Compound, Symmetry, Theory, Result, experiment
monoclinic Tl3Pb2CrSe6, "C2/m, No. 12", r2SCAN+rVV10, site moments (Cr) 2.77 μB, -
monoclinic Cu2MgTe3, "P21/m, No. 11", r2SCAN+rVV10, permittivity at 633 nm (ε1) 3.2; permittivity at 633 nm (ε2) 1.1, -
NiMnP2O7, C2, r2SCAN+U, mean spins with what they induce (Ni) 2 μB; mean spins with what they induce (Mn) 5 μB, -
monoclinic LaSn3Se6, "P21/m, No. 11", r2SCAN+rVV10, computed band gap with spin-orbit coupling 0.00 eV, -
rhombohedral InAlAs2, "R3m, No. 160", GW (G0W0@r2SCAN), computed band gap 1.56 eV, -
orthorhombic Y3BSe2, "Fddd, No. 70", r²SCAN, "electrons per atom (filled shells, Y 4d) 1.9; electrons per atom (filled shells, B 2p) 2.7; band centre from the Fermi level (filled shells, B 2p) -0.57 eV; electrons per atom (filled shells, Se 4p) 4.7; band centre from the Fermi level (filled shells, Se 4p) -3.80 eV", -
orthorhombic TlBr2, "Pnna, No. 52", r2SCAN+rVV10, computed band gap 1.73 eV, -
trigonal PtRhSbO6, "P-31c, No. 163", r²SCAN, shear modulus 104 GPa; Young's modulus 268 GPa; Poisson ratio 0.29; density 8.71 g/cm³; hydrostatic bulk modulus 202 GPa; universal anisotropy index 0.55, -
trigonal AcFePuO6, "P312, No. 149", r2SCAN+U, formation energy -2.77 eV per atom, -
LaPtAl, Pbcm, r²SCAN, formation energy -1.07 eV per atom, -
rhombohedral RbRh(SeO4)2, "R-3, No. 148", r²SCAN, formation energy -0.97 eV per atom, -
hexagonal Sc3Ni11Ge4, "P63/mmc, No. 194", r²SCAN, "electrons per atom (filled shells, Sc 3d) 1.9; band centre from the Fermi level (filled shells, Sc 3d) -2.35 eV; electrons per atom (filled shells, Ni 3d) 8.9; band centre from the Fermi level (filled shells, Ni 3d) -1.99 eV; electrons per atom (filled shells, Ge 4s) 1.4; band centre from the Fermi level (filled shells, Ge 4s) -9.78 eV", -
monoclinic C14H10O5, "C2/c, No. 15", HSE06, computed band gap 3.89 eV, -
orthorhombic Ti6Ru5Ir, "Immm, No. 71", r²SCAN, reflectance (450 nm) 63 %; reflectance (550 nm) 57 %; reflectance (633 nm) 59 %; reflectance (650 nm) 58 %, -
La2NiPd3As4, P-4m2, r²SCAN, unscreened plasma energy of free electrons 3.79 eV; least unscreened plasma energy over polarisations 2.63 eV; lowest plasmon 14.56 eV; sunlight absorbed by an opaque piece 46 %; daylight through a 10 nm film 32 %; width of hyperbolic range 0.00 eV, -
LaTi6O12, Cm, HSE06, computed band gap 1.15 eV, -
Rh2Pd2Pt, Cmcm, r²SCAN, states at the Fermi level per eV per atom of its element (Rh 4d) 1.76; states at the Fermi level per eV per atom of its element (Pd 4d) 1.26; states at the Fermi level per eV per atom of its element (Pt 5d) 1.11, -
La6As4P, Cmcm, r2SCAN+rVV10, states at the Fermi level per eV per atom of its element (La 5d) 0.61; states at the Fermi level per eV per atom of its element (La 4f) 0.060; states at the Fermi level per eV per atom of its element (As 4s) 0.003; states at the Fermi level per eV per atom of its element (As 4p) 0.058; states at the Fermi level per eV per atom of its element (P 3p) 0.061, -
triclinic CdH2I5, "P1, No. 1", r2SCAN+rVV10, nearest neighbours (H–I) 1.78 Å; nearest neighbours (Cd–I) 2.74 Å, -
orthorhombic Na2Si2S5, "Cmcm, No. 63", r²SCAN, shear modulus 6.2 GPa; Young's modulus 17.0 GPa; Poisson ratio 0.36; density 2.06 g/cm³; hydrostatic bulk modulus 20.9 GPa; universal anisotropy index 1.6, Na2Si2S5 (orthorhombic): density = 2.09 g/cm³ (experimental density)
orthorhombic Mg4CoIn, "Immm, No. 71", r²SCAN, formation energy -0.02 eV per atom, -
orthorhombic V5B6, "Cmmm, No. 65", r²SCAN, elastic constant (C11) 666 GPa; elastic constant (C12) 88.4 GPa; elastic constant (C13) 147 GPa; elastic constant (C22) 683 GPa; elastic constant (C23) 141 GPa; elastic constant (C33) 522 GPa, -
tetragonal BaCu2SnGe, "P4/nmm, No. 129", r²SCAN, interband ε2 (3 eV) 13; interband ε2 (5 eV) 6.4, -
KMg3In2, Immm, r²SCAN, permittivity at 633 nm (ε1) 2.1; permittivity at 633 nm (ε2) 27, -